B2NP (P3m1, No. 156), (11-20) surface, t_film = 8.6 Å by SCAN (remark: doubtful: it includes the strain energy of another functional's geometry) -> surface formation energy -0.07 J/m2
Rb3TlGa4Se4Te4 (C222, No. 21) by GGA-PBEsol -> effective mass of electrons 0.29 m_0
H2Zn4AsPO10 (P1, No. 1) by DFT-LDA -> heat of formation -1.80 eV atom⁻¹
AgMg3 (P63/mmc, No. 194), (0001) surface, t_film = 7.3 Å by EAM (force field) -> surface formation energy 0.50 J/m2
TlBi2 (P6/mmm, No. 191), Cd at the Tl position (Cd_Tl), 1-in-12 replacement by SCAN (remark: doubtful: it includes the strain energy of another functional's geometry) -> substitution energy 0.26 eV
SnPtS2Se2 (C2/m, No. 12), isolated sheet, 2-layer slab by HSE06@PBE -> E_vac − E_VBM 5.83 eV
ThCr2Si2-type BaRh2As2, neutral As vacancy (V_As), 25-atom supercell, referenced to the pure elements by GGA-PBEsol -> formation enthalpy 2.50 eV
C49 hafnium disilicide (Cmcm, No. 63) by vdW-DF (remark: doubtful: it includes the strain energy of another functional's geometry) -> heat of formation -0.37 eV atom⁻¹